Computed values

- Mo3Ti2Se7Te3 (P3m1): HSE06 calculated band gap 0.00 eV
- ordered InAs0.25Sb0.75 (Amm2): HSE06 calculated band gap 0.00 eV
- GaMnIr2 (P4/mmm), magnetic ordering: 120° spiral: LDA calculated band gap 0.00 eV
- FeCoPI, sheet, +3% biaxial strain in its plane: rSCAN calculated band gap 0.00 eV
- Ti5Mo3 (P4/mmm): HSE06 calculated band gap 0.00 eV [measured: Ti0.625Mo0.375 (alloy, bcc, Im-3m): band gap 0 eV (a metal, no gap)]
- PdZnIn4 (P4/mmm): HSE06 calculated band gap 0.00 eV
- C3H9ClSi (P21/m): r2SCANh calculated band gap 7.13 eV
- MgSnO2 (Pmn21), in the CdSnO2 lattice: PBEsol calculated band gap 1.83 eV